Computed values

BLYP predicts that a two-dimensional structure of GaTe has an electron affinity of 3.54 eV. PBE predicts that B2 ScRu (110) (Pm-3m) (18.2 Å thick) has a mean nearest-neighbour (NN) spacing of 2.746 Å, a slab thickness d between the centres of the outermost atoms of 15.78 Å and a minimum distance between any two atoms of 2.715 Å. PBEsol gives Al5InAs2P4 (P1) a formation energy from the elements of -0.47 eV/atom. Measurements on Ni0.75Pt0.25 (alloy) find a saturation moment per atom of 0.44 μB. PBEsol predicts that orthorhombic PtNi3 (Cmmm) (remark: doubtful) has a net spin moment of 0.58 μB per atom.